Calculations on cementite-type CCo3 with r2SCAN yield a volume per atom of 9.0 A^3/atom.
Calculations on Ba2TaO5 [P1] with r2SCAN yield a volume per atom of 16.3 A^3/atom.